an isolated Rh adatom on siloxane-terminated α-quartz SiO2(0001) was studied in r²SCAN+rVV10 (remark: the adatom is metastable, as it's lower once it enters or rearranges the surface; functionals disagree on its spin), where its d_min(adatom–O) at the lowest-energy adsorption site equals 2.67 angstrom, its had at the global-minimum site (zero at the clean surface's outermost atom) equals 1.86 angstrom, its Bader charge q in the most favorable site equals 0.05 e and its size of the adatom's Hirshfeld spin moment at its lowest-energy binding site equals 2.77 Bohr magnetons.

Within r²SCAN+rVV10, a single Ag adatom on bare monoclinic HfO2(-111) is found to have a shortest adatom–O bond length at the saddle point of the hop with the lowest activation energy of 2.30 angstrom, a Δz from the clean surface's topmost atom, at the saddle point of the hop with the lowest activation energy of 1.84 angstrom, a q_Bader at the saddle point of the easiest hop of 0.01 e and an abs(μ_spin) on the adatom (Hirshfeld, easiest-hop saddle) of 0.74 Bohr magnetons.

a single Au adatom on bare wurtzite ZnO(10-10) was studied in r²SCAN+rVV10, where its d_min(adatom–O) at the lowest-energy adsorption site equals 2.19 angstrom, its had at the global-minimum site (zero at the clean surface's outermost atom) equals 1.65 angstrom, its Bader charge q in the most favorable site equals -0.04 e and its size of the adatom's Hirshfeld spin moment at its lowest-energy binding site equals 0.63 Bohr magnetons.